| Compound | Symmetry | Case | Functional | Volume [Å³ per atom] |
|---|---|---|---|---|
| CuAuAgIn2 | P3m1 | - | PBEsol | 19 |
| GeSiC2 | P-6m2 | at 4.5 GPa | LDA | 13 |
| hexagonal HfS | P63/mmc | - | SevenNet-0 (machine-learned potential) | 17 |
| tetragonal Ag2CuW | P4/mmm | - | r²SCAN | 15 |
| tetragonal Cl2Cs2I2Mg | I4/mmm | -1.5% uniaxial strain along [100] | HISS | 37 |
| monoclinic GePd4Si3 | Pm | - | r²SCAN | 15 |
| rhombohedral AsCdSbSn | R3m | +1.5% uniaxial strain along [0001] | PET-OMat-S (machine-learned potential) | 33 |
| CaAu3Ga2 | Cmmm | - | PET-MAD-S 1.6 (machine-learned potential) | 19 |
| trigonal CMoTi | P31m | - | WC | 12 |
| trigonal GeKSb | P3m1 | - | LDA | 30 |
| 312 MAX phase C2GeTi3 | - | +1.6% biaxial strain in the (0001) plane | PBEsol | 12 |
| orthorhombic GeLa2Si | Pmc21 | - | rev-vdW-DF2 | 26 |